Simulation summary

* tetragonal CaGaO (P4/nmm, no. 129): r2SCAN+D3(BJ) energy of formation -1.93 eV/atom
* orthorhombic TaNbAl₆ (Cmmm, no. 65): DFT (PBEsol) energy of formation -0.38 eV/atom
* tetragonal Nb₃CN₂ (I4/mmm, no. 139): PET-OMat-S (machine-learned potential) energy of formation -0.83 eV/atom
* tetragonal InAl₃Sb₂As₂ (P4̄m2, no. 115): PBE+D3(BJ) energy of formation -0.17 eV/atom
* Ge3Si (P-4m2): DFT (PBEsol) energy of formation 0.01 eV/atom
* cubic Zr₃TiN₄ (Pm3̄m, no. 221): DFT (PBE) energy of formation -1.76 eV/atom
* trigonal Sc₂InN₃ (P3̄m1, no. 164): DFT (PBEsol) energy of formation -1.33 eV/atom
* orthorhombic CaSn (Cmcm, no. 63): optB88-vdW energy of formation -0.66 eV/atom; vs expt.: formation enthalpy = -38 kcal/mol, or -0.824 eV/atom (298 K)
* trigonal PbAlGeH (P3m1, no. 156): DFT-LDA energy of formation 0.10 eV/atom
* tetragonal Ti₂Pt₂GeSi (P4̄m2, no. 115): SCAN (remark: doubtful: it includes the strain energy of another functional's geometry) energy of formation -1.21 eV/atom
* Nb2HfCN2 (I4/mmm): DFT (PBEsol) energy of formation -1.16 eV/atom
* tetragonal perovskite lead titanium oxide: DFT-LDA (remark: doubtful: it includes the strain energy of another functional's geometry) energy of formation -2.60 eV/atom; vs expt.: formation enthalpy = -1145.2 kJ/mol (tetragonal, 298 K)
* hexagonal Au₂PdSn (P6̄m2, no. 187): r2SCAN meta-GGA energy of formation -0.01 eV/atom
* cubic Ca₄SO₃ (Pm3̄m, no. 221): DFT (PBEsol) energy of formation -2.61 eV/atom
* tetragonal PtAlCu₂ (I4̄m2, no. 119): MACE-MPA-0 (machine-learned potential) energy of formation -0.49 eV/atom
* tiemannite (mercuric selenide): r2SCAN meta-GGA (remark: doubtful) energy of formation -0.24 eV/atom; vs expt.: formation enthalpy = -0.2244 eV/atom (298 K)